Calculated properties

Task: estimate the r2SCAN result for GeIO6Rb (P312).
Answer: r.m.s. amplitude of thermal vibration of O along the c-axis at T = 298 K 0.104 Å and rms displacement of O perpendicular to c at 298 K 0.086 Å

Task: estimate the r2SCAN result for ScNi2Sb2 (P4/nmm).
Answer: first (lowest) plasmon energy 16.22 eV

Q: What does r2SCAN give for Mg2CrIr5B2 (P4/mbm)?
A: The boron electric field gradient (EFG) asymmetry parameter is 0.28 and the highest nuclear quadrupole resonance frequency of boron is 0.125 MHz.

Task: estimate the r2SCAN+rVV10 shifted to the HSE06 gap result for Br4HgZr2 (C2/m).
Answer: computed absorption threshold measured from the band-gap energy 0.10 eV and absorption coefficient at 589 nm from direct transitions 8.9 per μm

Task: estimate the r2SCAN result for the 193Ir Mössbauer parameters of IrNbO6Sr2 (C2/m).
Answer: Mössbauer quadrupole splitting of iridium -0.10 mm/s, iridium electric field gradient (Vzz) -0.64 ×10²¹ V/m² and iridium electric field gradient (EFG) asymmetry parameter 0.39

Q: What does r2SCAN give for F6InScZn (P312)?
A: The r.m.s. amplitude of thermal vibration of Zn along the c-axis at T = 298 K is 0.172 Å, the rms displacement of Zn perpendicular to c at 298 K is 0.119 Å, the r.m.s. amplitude of thermal vibration of Sc along the c-axis at T = 298 K is 0.159 Å, the rms displacement of Sc perpendicular to c at 298 K is 0.116 Å, the r.m.s. amplitude of thermal vibration of In along the c-axis at T = 298 K is 0.196 Å and the rms displacement of In perpendicular to c at 298 K is 0.197 Å.

Task: estimate the r2SCAN + spin-orbit coupling result for conduction electrons in alpha-phosphorus(V) nitride (C2/c).
Answer: Seebeck coefficient at 900 K and a carrier concentration of 1e+18 cm⁻³ -725 uV/K

Task: estimate the r2SCAN + spin-orbit coupling result for conduction electrons in B2MgNi3 (P6_422) (remark: The undoped crystal's own electrons and holes change the coefficient by 10 μV/K or more up to 10²¹ per cm³ at 300 K, up to 10²¹ at 600 K and up to 10²¹ at 900 K, and the second set's often at heavier doping and lower temperature too. Those values, of which some even have their sign reversed, hang on the overlap, and on giving electrons and holes the same relaxation time. r2SCAN can close a real gap).
Answer: Seebeck coefficient at 600 K and a carrier concentration of 1e+21 cm⁻³ 8 uV/K

Task: estimate the r2SCAN with HSE06 band edges result for O vacancy in Cd3ZnO4 (Pmn21) (site 4b at 0.23 0.68 0.6) (remark: further charges may be stable).
Answer: (1+/2+) double donor level above the valence band 1.26 eV, (1+/2+) double donor level below the conduction band 0.05 eV, (0/1+) donor level above the valence band 1.27 eV and (0/1+) donor level below the conduction band 0.03 eV

Q: What does DD-RSH-CAM give for a vacancy on the S sublattice in alpha-stannous sulfide (Pnma) (remark: further charges may be stable)?
A: The (0/2+) transition level above the valence band is 0.51 eV and the (0/2+) transition level below the conduction band is 0.57 eV.

Task: estimate the HSE06 result for Cl8Fe2MnRb (C2/m).
Answer: computed bandgap energy 0.48 eV

Task: estimate the r2SCAN result for Ni0.63Ti0.21P0.16 metallic glass (remark: a learned potential made the glass; the density missed its lab check).
Answer: Young modulus 121.788 GPa, mean coordination by solid-angle shells 11.863 and mean bond length by solid-angle shells 2.544 Å